DFT results

Ca$_2$ZnN$_2$ (I4/mmm, #139), under uniaxial strain of -2.4% in the [110] direction | PBE | mean transverse strain: 0.484 %
FePtNi$_2$ (R-3m, #166), under uniaxial strain of +0.5% in the [0001] direction | PBEsol | mean transverse strain: -0.133 %
Na$_6$SbBi (P-6m2, #187), under uniaxial strain of +1% in the [1-100] direction | PBE | mean transverse strain: -0.216 %
SnPt$_2$Te$_6$ (P-3m1, #164), under uniaxial strain of -0.8% in the [0001] direction | PBE+D3(BJ) | mean transverse strain: 0.214 %
Fe$_2$SbTe (P-6m2, #187), under uniaxial strain of +1.6% in the [0001] direction | PBEsol | mean transverse strain: -0.513 %
CuS (P4$_2$/mmc, #131), under uniaxial strain of -3% in the [110] direction | r2SCAN | mean transverse strain: 1.444 %
Au$_3$In$_4$Sn$_2$ (P-3m1, #164), under uniaxial strain of +1.5% in the [0001] direction | r2SCAN | mean transverse strain: -0.532 %
WMo$_3$Te$_8$ (P-6m2, #187), under uniaxial strain of +3% in the [1-100] direction | rVV10 | mean transverse strain: -0.664 %
Ag3Cu3N2 (P-4m2), -1.5% uniaxial strain along [110] | PBE | mean transverse strain: 0.630 %
FeCoNi (P3m1, #156), under uniaxial strain of -2% in the [0001] direction | PBEsol | mean transverse strain: 0.534 %
hexagonal CdTe (P6$_3$mc, #186), under uniaxial strain of +1% in the [1-100] direction | PBEsol | mean transverse strain: -0.339 %
HfWCSi (R3m), -1% uniaxial strain along [1-100] | PBEsol | mean transverse strain: 0.350 %
Bi8Se3S (P3m1), +2.4% uniaxial strain along [0001] | PBE | mean transverse strain: -0.678 %
RbAu4In2 (I4/mcm), -0.8% uniaxial strain along [001] | r2SCAN | mean transverse strain: 0.435 %
Hf$_2$Ti$_3$N$_5$ (R-3m, #166), under uniaxial strain of -1% in the [0001] direction | PBEsol | mean transverse strain: 0.291 %
TiMo$_2$Ni$_9$ (R3m, #160), under uniaxial strain of +0.5% in the [0001] direction | PBEsol | mean transverse strain: -0.121 %
LiZnPO$_4$ (I-4, #82), under uniaxial strain of +1% in the [001] direction | PBEsol | mean transverse strain: -0.438 %
Hf$_3$Cu$_4$Ge$_2$ (P-62m, #189), under uniaxial strain of +1.2% in the [11-20] direction | r2SCAN | mean transverse strain: -0.355 %
CoAg$_2$Cu (R3m, #160), under uniaxial strain of -2% in the [0001] direction | PBE | mean transverse strain: 0.514 %
NaSr$_2$SiI (P4mm, #99), under uniaxial strain of -1% in the [001] direction | PBEsol | mean transverse strain: 0.037 %
GaAlAsSb (P3m1, #156), under uniaxial strain of -0.5% in the [1-100] direction | PBE | mean transverse strain: 0.151 %
Mo$_2$S$_3$Te (P3m1, #156), under uniaxial strain of +0.75% in the [0001] direction | PBE+D3(BJ) | mean transverse strain: -0.035 %
Al2PAs (R3m), -0.5% uniaxial strain along [1-100] | PBEsol | mean transverse strain: 0.131 %
SiO$_2$ (P6$_2$22, #180), under uniaxial strain of -0.5% in the [0001] direction | PBE | mean transverse strain: 0.197 %